Calculated properties

Crystal  System  Theory  QTAIM atomic charge of Zr in the ground state [e]  Shift in the QTAIM atomic charge of Zr from its value in the defect-free crystal [e]
monoclinic zirconium oxide  F-H pair (F_O–H_i), charge 0, on the O site with 3 Zr at 2.05 to 2.16 Å, atom: Zr with 1 H at 2.01 Å, 6 O at 2.10 to 2.26 Å and 1 F at 2.20 Å, 2.0 Å from the defect  DFT (r2SCAN)  2.60  -0.06